BaSn2 (Imma) by PBEsol => lowest zone-centre optic mode frequency (negative when imaginary) 53.91 cm-1
Mg2Au3Sb (P-3m1) by PET-MAD-S 1.6 (machine-learned potential) => lowest zone-centre optic mode frequency (negative when imaginary) 21.85 cm-1
CuGeF$_{6}$ (P$\bar{1}$), -0.5% biaxial strain in the (001) plane by SevenNet-0 (machine-learned potential) => lowest zone-centre optic mode frequency (negative when imaginary) 81.04 cm-1
Cd$_{2}$SeTe (R3m) by PET-MAD-S 1.6 (machine-learned potential) => lowest zone-centre optic mode frequency (negative when imaginary) 23.57 cm-1